Calculated properties

We ran DD-r2SCAN on a vacancy on the hafnium sublattice in HfSiO4 (I4_1/amd) (μ_tot(q = -1) = 1 μB, μ_tot(q = -2) = 0 μB) (remark: one charge is never the lowest (negative U); such values missed their lab check) and found that its E_rel (q = -1, from the q = -2 geometry) is 1.44 eV, its S (q = -1, from the q = -2 geometry) is 35, its accepting-mode phonon energy ħΩ for charge state -1, along the -1/-2 configuration coordinate is 36 meV, its E_rel (q = -2, from the q = -1 geometry) is 1.64 eV, its S (q = -2, from the q = -1 geometry) is 34 and its accepting-mode phonon energy ħΩ for charge state -2, along the -1/-2 configuration coordinate is 43 meV.

When PtSi (Pnma) is calculated with PBEsol on rescaled r2SCAN geometries (remark: not checked against measurements), the area-normalised bulk conductance in the ballistic limit ([100] direction, 300 K) is 0.450 ×10¹⁵ S/m².

When Sc(acac)3 adsorbed on Sc/Si-terminated ScSi(010) (axes c < a < b) (acac: acetylacetonate) is calculated with r2SCAN+rVV10//rev-vdW-DF2 (remark: the same calculation in rev-vdW-DF2 missed its lab check; the program warned about an electronic state), the adsorption energy (negative values indicate binding) is -5.61 eV and the formation energy relative to Sc(s), CH4(g), H2O(g) and H2(g) is 6.25 eV.

We ran r2SCAN+rVV10 on a shorted capacitor of polar (Pca21) Hf0.5Zr0.5O2 (111) between Ru(0001) electrodes (10 cation planes thick, ordered alloy, hcp Ru strained to fit the film, abrupt single-domain model, polarization counted from cubic fluorite, at the interface that the polarization points toward) (remark: not checked against measurements) and found that its N_contacts/A for Hf(film)–Ru(electrode) is 13.3 per nm², its shortest distance from a film hafnium atom to an electrode ruthenium atom is 2.99 angstrom and its avg. contact length, film Hf to electrode Ru is 3.29 angstrom.